DFT results

With DFT-HSE06, we obtain for antimony on the indium site (next to 2 P and 2 Te) in Ag1 In3 P2 Te2 (space group P-4m2) (1 in 12) (remark: doubtful: it includes the strain energy of another functional's geometry) a substitution energy of 2.11 eV. With DFT-PBEsol, we obtain for the (101) surface of In5 Ni1 Rh4 (space group P4/mmm) (9.2 Å film) a density of states within about 0.2 eV of the Fermi level of 0.633 states/eV per atom. With DFT-HSE06, we obtain for the (11-20) surface of Co1 Cu3 Ni1 (space group R3m) (3.7 Å film) a density of states within about 0.2 eV of the Fermi level of 0.247 states/eV per atom, a spin polarisation near the Fermi level of -0.54 % and a largest spin moment on one atom of 2.266 μB. With rVV10, we obtain for a 2D sheet of Hf1 S2 Se2 Ti1 (space group Pm) (2 layers) a density of states within about 0.2 eV of the Fermi level of 0.123 states/eV per atom.